At the r²SCAN level, Al4GaN3As2 [P1] shows a mixing energy relative to Al₅N₃As₂ and Ga₅N₃As₂ in the C2 structure of 17.22 meV/atom. According to GGA-PBEsol, monoclinic Al₂Ga₃N₃As₂ [#5] has a mixing energy relative to Al₅N₃As₂ and Ga₅N₃As₂ in the C2 structure of -38.63 meV/atom. At the r²SCAN level, triclinic AlGa₄N₃As₂ [#1] shows a mixing energy relative to Al₅N₃As₂ and Ga₅N₃As₂ in the C2 structure of -20.85 meV/atom.